[DFT-HSE06] Ga-site vacancy close to the Al₂SiO₅/GaN(0001) interface, 6.1 Å into GaN from interface 1, Ga-polarity (0001) face of GaN touching Al₂SiO₅, 4 bonds to N (remark: one site in one model; a metastable level; a broken-symmetry spin state; this method missed its lab check): vertical charge transition level above the GaN VBM (charge +1 → 0) = 1.14 eV, reorganisation energy released in charge state 0 after vertical charge transition from +1 = 0.37 eV, vertical charge transition level above the GaN VBM (charge 0 → +1) = 0.40 eV, reorganisation energy released in charge state +1 after vertical charge transition from 0 = 0.37 eV, mass-weighted atomic displacement on charge capture or emission, ΔQ (+1/0) = 1.7 amu^½ Å